First-principles data

| Formula | System | Functional | Remark | Core-level Zn 2p3/2 binding-energy shift (relative to the substrate's own line) [eV] | Initial-state part of the Zn 2p3/2 shift (relative to the substrate's own line) [eV] | Final-state (screening) part of the Zn 2p3/2 shift (relative to the substrate's own line) [eV] |
|---|---|---|---|---|---|---|
| pristine (10$\bar{1}$0)-oriented slab of wurtzite-phase ZnO | surface Zn atom (bonded to 3 O, and to Cl of the adsorbate; 0.1 Å above the adsorbate-free surface's top heavy atom; one of 3 alike) beside reacted MoO2Cl2 (split into ClMoO2 (on O and Zn) and Cl (on Zn)), adsorption density 0.75 nm⁻² | r2SCAN ΔSCF on r2SCAN+rVV10 geometries | its lab check passed, but had no case like this; other products may be lower | 0.60 | 0.46 | 0.14 |